Se6 Sm1 Tl3 Y2 [#12] was studied in r2SCAN+rVV10, where its n-type DOS effective mass equals 3.3 m_0, its effective DOS N_c (T = 300 K) equals 1.5e+20 cm^-3, its energy separation to the next conduction band equals 0.08 eV, its hole effective mass equals 0.28 m_0, its m_h* (DOS) equals 0.30 m_0 and its effective valence band density of states (300 K) equals 4.2e+18 cm^-3.
Within r2SCAN+rVV10, As1 Ba2 [#36] is found to have an n-type DOS effective mass of 1.0 m_0, an effective DOS N_c (T = 300 K) of 2.7e+19 cm^-3, an energy separation to the next conduction band of the same spin of 0.36 eV, a hole effective mass of 2.1 m_0, a m_h* (DOS) of 3.4 m_0 and an effective valence band density of states (300 K) of 1.6e+20 cm^-3.
Cu3 O6 W1 [#205] was studied in r²SCAN, where its n-type DOS effective mass equals 14 m_0, its effective DOS N_c (T = 300 K) equals 1.4e+21 cm^-3, its energy separation to the next conduction band of the same spin equals 0.00 eV, its hole effective mass equals 49 m_0, its m_h* (DOS) equals 29 m_0 and its effective valence band density of states (300 K) equals 3.9e+21 cm^-3.
Within r²SCAN, Ca3NbAs3O [Pnma] is found to have an n-type DOS effective mass of 2.3 m_0, an effective DOS N_c (T = 300 K) of 8.5e+19 cm^-3, an energy separation to the next conduction band of 0.00 eV, a hole effective mass of 1.8 m_0, a m_h* (DOS) of 2.7 m_0 and an effective valence band density of states (300 K) of 1.1e+20 cm^-3.
Mg1 O10 P2 Ti2 [#14] was studied in r²SCAN, where its n-type DOS effective mass equals 5.7 m_0, its effective DOS N_c (T = 300 K) equals 3.4e+20 cm^-3, its energy separation to the next conduction band equals 0.00 eV, its hole effective mass equals 3.6 m_0, its m_h* (DOS) equals 6.1 m_0 and its effective valence band density of states (300 K) equals 3.8e+20 cm^-3.
Within r2SCAN+U, SrCoNpO5 [C2/c] is found to have an n-type DOS effective mass of 2.0 m_0, an effective DOS N_c (T = 300 K) of 7.3e+19 cm^-3, an energy separation to the next conduction band of the same spin of 0.07 eV, an energy distance to the bottom of the conduction band of opposite spin of 0.28 eV, a hole effective mass of 3.1 m_0 and a m_h* (DOS) of 1.8 m_0.
Within r2SCAN+rVV10, selenium disulphide [#5] is found to have an n-type DOS effective mass of 2.9 m_0, an effective DOS N_c (T = 300 K) of 1.2e+20 cm^-3, an energy separation to the next conduction band of 0.32 eV, a hole effective mass of 0.87 m_0, a m_h* (DOS) of 1.5 m_0 and an effective valence band density of states (300 K) of 4.5e+19 cm^-3.
Na3 O8 Pt1 Sc3 [#166] was studied in r²SCAN, where its n-type DOS effective mass equals 2.0 m_0, its effective DOS N_c (T = 300 K) equals 7.1e+19 cm^-3, its energy separation to the next conduction band equals 0.86 eV, its hole effective mass equals 2.6 m_0, its m_h* (DOS) equals 6.5 m_0 and its effective valence band density of states (300 K) equals 4.1e+20 cm^-3.